Computed values

We ran HSE06 on Y2SnN (10-10) in P63/mmc (d_slab = 15.1 Å) and found that its density of states N(E) averaged over approximately EF ± 0.2 eV is 0.378 states/eV per atom.
We ran r²SCAN0 on a neutral vacant cesium site in CsPbIrH6 in P3m1 (supercell size: 72 atoms) (remark: doubtful) and found that its calculated largest gap near EF is 1.749 eV.
We ran rVV10 on HfNb2Te6 in C2/m and found that its density of states N(E) averaged over approximately EF ± 0.2 eV is 0.561 states/eV per atom, its arithmetic mean of the Voigt and Reuss shear moduli is 22.61 GPa, its E_Hill is 56.12 GPa and its polycrystalline Poisson's ratio ν (Hill average) is 0.241.
When the (010) surface of CdHg2Te3 in Cc (6.9 Å film) is calculated with r2SCAN, the average nearest-neighbour interatomic distance is 2.794 Å, the slab thickness between the outermost nuclei is 5.031 Å and the minimum nearest-neighbour distance is 2.787 Å.
When CaYAgS3 (100) in P21/m (d_slab = 21.9 Å) is calculated with r²SCAN+SOC, the electron affinity (EA) is 4.5 eV.
When LaInZnTe2Se in Pm is calculated with HSE06, the calculated density is 5.202 g/cm³, the average nearest-neighbour interatomic distance is 2.862 Å, the lattice parameter along the a axis is 9.621 Å, the lattice constant b is 4.402 Å, the c-axis length is 10.20 Å and the angle β between the conventional lattice vectors a and c is 105.2 deg.
When boron incorporated on the copper sublattice in chalcopyrite CuGaS2 (substituted fraction x = 1/8) is calculated with r2SCAN, the substitutional energy is 3.9 eV.
When a (010) film of Fe2P2O7 (about 12 Å thick, with Sn for the outermost Fe) is calculated with PBEsol, the magnetic moment is 0.5 Bohr magnetons per atom.